Calculated properties

[optB88-vdW//rev-vdW-DF2] the reaction MoOCl4* → MoCl4* + O* on Mo(110) precovered with 5.3 H per nm², 1.12 nm² cell (remark: the same calculation in rev-vdW-DF2 missed its lab check on clean surfaces' barriers; the saddle has no imaginary mode on a rigid slab; the top lies below the separated reactants or products): ETS − E(gas-phase reactant) = -5.79 eV, difference in gas-referenced transition-state energy between the covered and clean surfaces (covered − clean) = 0.07 eV
[RPBE//rev-vdW-DF2] elementary step Al(CH3)3* → Al(CH3)2* + CH3* on Ru(0001) at an Al precoverage of 13.8 nm⁻², cell cross-section 1.02 nm^2 (remark: the surface itself rearranges): ETS − E(gas-phase reactant) = 0.30 eV